{"formula": "silicon (Si)", "case": "defect pair of substitutional Te and substitutional Sn, charge +1, spin 1/2, about C3v symmetry, nucleus: Te with 3 Si at 2.62 to 2.63 Å and 1 Sn at 2.83 Å, part of the defect, 2.62 Å from the atom with the most spin", "xc": "DD-PBE0 on HSE06 geometries", "remark": "probably depends on the cell's size; the isotropic part lacks core polarization", "isotropic ¹²⁵Te hyperfine coupling a [MHz]": -2942, "anisotropic ¹²⁵Te hyperfine constant b (A∥ = a + 2b) [MHz]": -12.3}
{"formula": "wurtzite ZnO", "sg": "P63mc", "case": "Te on O's site, charge +1, spin 1/2, about C1 symmetry, nucleus: Te with 4 Zn at 2.51 to 2.64 Å, part of the defect and with the most spin", "xc": "DD-PBE0 on HSE06 geometries", "remark": "the isotropic part lacks core polarization", "isotropic ¹²⁵Te hyperfine coupling a [MHz]": 382, "anisotropic ¹²⁵Te hyperfine constant b (A∥ = a + 2b) [MHz]": -761}